DFT results

Formula	Symmetry	System	Functional	Remark	Result
Ir₃Ru	P6₃/mmc	nickel-on-iridium substitution (NiIr), 1 in 18	TM	-	density of states within about 0.4 eV of the Fermi level 1.125 states/eV per atom
As₂Au₂SSe	Pc	-	rev-vdW-DF2	-	calculated band gap 0.18 eV
Si₃Ti₂	P6₃/mmc	neutral titanium vacancy (VTi), 40-atom cell	GGA-PBEsol	-	density of states within about 0.4 eV of the Fermi level 0.565 states/eV per atom
K2CdSn	Cmcm	neutral Sn-on-Cd antisite, 32-atom cell, from the pure elements	GGA-PBEsol	doubtful: it includes the strain energy of another functional's geometry	formation energy 0.29 eV
ZrAuZn2	F-43m	-	GGA-PBEsol	-	bulk modulus 133 GPa
As₅LaSbY₅	P1	-	r²SCAN	-	volume 26.4 Å³ per atom
Co₃CuPt₄	P4/mmm	(110) facet, 5.7 Å film	optB88-vdW	-	work function 5.22 eV
Bi₂Ni	Pa-3	(001) facet, 9.7 Å film	r²SCAN	-	work function 3.98 eV
F₆ReZn	R-3	oxygen-on-fluorine substitution (OF), 4.17% O	PBE0	doubtful: the run may have ended in a false, metastable or unconverged electronic or spin state	calculated widest gap near the Fermi level 3.065 eV; calculated gap between filled and empty levels 3.065 eV
As₄S₃Sc₈	C2/m	-	GGA-PBEsol	-	bulk modulus 90 GPa
Ta3Ir5	Cmmm	neutral Ta vacancy (next to 8 Ir and 4 Ta), 32-atom cell	HSE06	-	density of states within about 0.4 eV of the Fermi level 0.446 states/eV per atom
Y2RuNi	Fm-3m	(110) surface, 9.5 Å film	r²SCAN	-	surface energy 1.46 J/m²